First-principles data

silicon-I, C_Si–F_i pair, q = -1, point group Cs, approximately C_2v by HSE06 at r2SCAN's lattice => mean C–Si distance over 2 neighbors of the defect C atom in a 64-site cell with one k-point 1.979 Å, shortest defect bond length d_F-Si from a single-k-point calculation in the 64-site supercell 1.823 Å